Computed values

| formula | symmetry | case | method | remark | result |
|---|---|---|---|---|---|
| scheelite-type YVO4 | I41/a | Er substituting for Y, 1 in 8 | DFT-PBEsol | - | net spin moment of the cell 3 μB; largest spin moment on one atom 2.885 μB |
| Fr$_3$K$_2$AgSb$_2$ | R$\bar{3}$m, #166 | neutral missing K atom, periodic cell with 32 atoms | DFT-r2SCAN | - | net spin moment of the cell 0.982 μB; largest spin moment on one atom 0.058 μB |
| tetragonal scheelite BiVO$_4$ | I4$_1$/a, #88 | substitutional Ru impurity at the vanadium site, sublattice concentration 1/4 | r²SCAN+D3(BJ) | doubtful: the moment doesn't fit the electron count, so bands are partly filled on this k-mesh | net spin moment of the cell 1.667 μB; largest spin moment on one atom 0.921 μB |
| ordered W$_{0.5}$Mo$_{0.5}$STe | R3m, #160 | substitutional Sb impurity at the Mo site, sublattice concentration 1/4 | DFT-PBEsol | doubtful: the moment doesn't fit the electron count, so bands are partly filled on this k-mesh | net spin moment of the cell 0.758 μB; largest spin moment on one atom 0.101 μB |
| AgFeS$_2$ | I$\bar{4}$2d, #122 | substitutional Cu impurity at the Ag site, sublattice concentration 1/16 | r²SCAN+rVV10 | - | net spin moment of the cell 0.000 μB; largest spin moment on one atom 3.462 μB |
| SiO2 | I-42d | Fe substituting for Si, 12.5% Fe | optPBE-vdW | - | net spin moment of the cell 4 μB; largest spin moment on one atom 3.086 μB |
| AgZn$_2$AlS$_4$ | I$\bar{4}$2m, #121 | substitutional Au impurity at the Zn site, sublattice concentration 1/8 | WC | - | net spin moment of the cell 0.968 μB; largest spin moment on one atom 0.198 μB |
| MgSc$_2$MnO$_6$ | R$\bar{3}$, #148 | substitutional Na impurity at the Mg site, sublattice concentration 1/4 | PBEsol+U | - | net spin moment of the cell 11 μB; largest spin moment on one atom 3.077 μB |
| Ag$_2$MnSbSe$_4$ | Pmn2$_1$, #31 | substitutional Bi impurity at the Se site (site 1 of 3), Bi doping level: 6.25% | HISS | doubtful: the cells may be in different spin or electronic states, so their differences needn't come from the stated change | net spin moment of the cell 16.89 μB; largest spin moment on one atom 4.381 μB |
| MgCd2Zn3O6 | Pm | Cu substituting for Cd (site 1 of 2), 1 in 4 | DFT-PBEsol | - | net spin moment of the cell 1.031 μB; largest spin moment on one atom 0.570 μB |
| B20 RuGe | - | substitutional Mn impurity at the Ru site, sublattice concentration 1/16 | DFT-r2SCAN | doubtful | net spin moment of the cell 5 μB |
| beta-GaS | P6$_3$/mmc, #194 | substitutional Ru impurity at the S site, sublattice concentration 1/16 | DFT-HSE06 | - | net spin moment of the cell 2 μB; largest spin moment on one atom 1.930 μB |
| cotunnite HfO$_2$ | - | substitutional In impurity at the Hf site, sublattice concentration 1/8 | r²SCAN+rVV10 | - | net spin moment of the cell 0.968 μB; largest spin moment on one atom 0.107 μB |
| wolframite-type ScTaO$_4$ | P2/c, #13 | substitutional Lu impurity at the Ta site, Lu doping level: 25% | LAK | - | net spin moment of the cell 2 μB; largest spin moment on one atom 0.556 μB |
| thortveitite-type Sc$_2$Si$_2$O$_7$ | - | substitutional Cr impurity at the Sc site, sublattice concentration 1/8 | DFT-PBEsol | - | net spin moment of the cell 3 μB; largest spin moment on one atom 2.543 μB |
| powellite (CaMoO$_4$) | - | substitutional Sc impurity at the Ca site, sublattice concentration 1/8 | r²SCAN+rVV10 | - | net spin moment of the cell 1 μB; largest spin moment on one atom 0.228 μB |
| Mg$_{14}$MnBi | P$\bar{6}$m2, #187 | neutral Mn-on-Mg antisite defect (next to 10 Mg and 2 Mn), periodic cell with 32 atoms | DFT-HSE06 | doubtful | net spin moment of the cell 12.29 μB |
| Zr3GeO8 | I-42m | Mo substituting for Ge, 1 in 4 | DFT (LDA) | doubtful: the run may have ended in a false, metastable or unconverged electronic or spin state | net spin moment of the cell 0.000 μB; largest spin moment on one atom 0.000 μB |
| La$_2$BiFeO$_6$ | R3, #146 | neutral interstitial Cu, periodic cell with 30 atoms | DFT-PBEsol | - | net spin moment of the cell 14 μB; largest spin moment on one atom 3.841 μB |
| GaB$_2$P$_3$ | Cm, #8 | neutral missing P atom (site 1 of 6), periodic cell with 24 atoms | SOGGA | doubtful: the moment doesn't fit the electron count, so bands are partly filled on this k-mesh | net spin moment of the cell 0.878 μB; largest spin moment on one atom 0.235 μB |
| Rb$_2$CaCdF$_6$ | Fm$\bar{3}$m, #225 | substitutional In impurity at the Cd site, sublattice concentration 1/4 | DFT-r2SCAN | - | net spin moment of the cell 1 μB; largest spin moment on one atom 0.270 μB |
| Cs2Sr2AsSb | P4mm | neutral Cs vacancy (9-fold site), 24-atom cell | DFT-PBEsol | doubtful: the moment doesn't fit the electron count, so bands are partly filled on this k-mesh | net spin moment of the cell 0.687 μB; largest spin moment on one atom 0.062 μB |
| Ca2SbAt | R-3m | neutral At vacancy, 28-atom cell | DFT-r2SCAN | - | net spin moment of the cell 1.001 μB; largest spin moment on one atom 0.014 μB |
| InGa$_5$Sb$_6$ | P2, #3 | substitutional Ti impurity at the Ga site (site 2 of 3), sublattice concentration 1/10 | DFT-PBEsol | doubtful: the moment doesn't fit the electron count, so bands are partly filled on this k-mesh | net spin moment of the cell 0.889 μB; largest spin moment on one atom 0.729 μB |
| Na$_3$TlI$_4$ | Cmmm, #65 | substitutional Te impurity at the I site (next to 5 Na and 1 Tl), Te doping level: 6.25% | DFT (LDA) | - | net spin moment of the cell 0.995 μB; largest spin moment on one atom 0.218 μB |
| FeGa3 | P42/mnm | Ta substituting for Fe, 1 in 8 | DFT-PBEsol | doubtful: the moment doesn't fit the electron count, so bands are partly filled on this k-mesh | net spin moment of the cell 0.667 μB; largest spin moment on one atom 0.307 μB |
| MgZn$_6$S$_3$Te$_4$ | Cm, #8 | substitutional As impurity at the Te site (site 3 of 4), sublattice concentration 1/12 | DFT-HSE06 | doubtful | net spin moment of the cell 0.500 μB; largest spin moment on one atom 0.104 μB |
| Mg$_5$CuNi$_2$O$_8$ | P4/mmm, #123 | neutral missing Ni atom (site 1 of 2), periodic cell with 32 atoms | HSEsol | - | net spin moment of the cell 3.793 μB; largest spin moment on one atom 1.703 μB |
| SO3 | P21/c | Sb substituting for S, 1 in 8 | DFT (LDA) | - | net spin moment of the cell 0.999 μB; largest spin moment on one atom 0.374 μB |
| Ba$_2$CaSnSe$_4$ | P2/m, #10 | substitutional In impurity at the Sn site, sublattice concentration 1/4 | r²SCAN+D3(BJ) | - | net spin moment of the cell 1 μB; largest spin moment on one atom 0.337 μB |
| ecandrewsite (ZnTiO$_3$) | - | substitutional C impurity at the O site, sublattice concentration 1/24 | DFT-PBEsol | - | net spin moment of the cell 2 μB; largest spin moment on one atom 0.894 μB |
| TiSn$_3$S$_7$Se | R3m, #160 | substitutional Bi impurity at the Sn site, sublattice concentration 1/6 | DFT (LDA) | doubtful | net spin moment of the cell 0.001 μB; largest spin moment on one atom 0.000 μB |